First-principles data

| formula | space group | case | functional | result |
|---|---|---|---|---|
| Cu₃O₄ | C2/m | - | r2SCAN | energy of formation -0.6 eV per atom |
| BaPd3ZnSi4 | Cmcm | - | r2SCAN+rVV10 | volume 18 Å³ per atom |
| spinel CdCr₂Se₄ | - | - | PBE | energy of formation -0.6 eV per atom |
| Hf2N2S | P63/mmc | - | r2SCAN | volume 14 Å³ per atom |
| Na₂MnO₃ | C2/m | - | r2SCAN | energy of formation -2.0 eV per atom |
| HfTi2N3Cl3 | P2/c | - | r2SCAN+rVV10 | bulk modulus 49 GPa |
| AgAu₃Sn | P2₁/m | nonmagnetic calculation | r2SCAN | energy of formation 0.0 eV per atom |
| CsRbO | Pnma | - | HSE06 | calculated least direct gap 2.61 eV |